## Fe-Pt-Pd compound Fe3PtPd in No. 99
GGA-PBEsol results
magnetic moment per atom: 1.77 μ_B/atom

## MnS in R-3m, -3.6% biaxial strain in the (0001) plane
LDA results
magnetic moment per atom: 0.00 μ_B/atom